With rev-vdW-DF2, we obtain for CoFCl (space group P2_1/m, monoclinic) (+−+− spin arrangement) a net magnetization of 0.00 μ_B/atom.
With hybrid DFT (HSE06), we obtain for NiWO4 (space group P2/c) (+4.5% uniaxial strain along [010]) a net magnetization of 0.33 μ_B/atom.
Calculations on Y5CoHg4 (space group P4/mmm) (at 1 GPa) with DFT (r2SCAN) yield a net magnetization of 0.07 μ_B/atom.
With AM05, we obtain for FeRh4CuGa2 (space group P4/mmm, tetragonal) a net magnetization of 0.57 μ_B/atom.
With MS1, we obtain for GdCN2F (space group Cmcm, orthorhombic) (lattice fixed to that of LaCN2F) a net magnetization of 1.40 μ_B/atom.
With hybrid DFT (HSE06), we obtain for LaMnSbO6 (space group P312, trigonal) (external pressure of 9 GPa) a net magnetization of 0.33 μ_B/atom.
With hybrid DFT (HSE06), we obtain for V4O9 (space group Pnma, orthorhombic) (uniaxial [010] strain of +0.5%) (remark: doubtful: the cell isn't fully relaxed) a net magnetization of 0.15 μ_B/atom.
Calculations on Ti6Nb3FeIr2 (space group Cmmm, orthorhombic) with mBEEF yield a net magnetization of 0.02 μ_B/atom.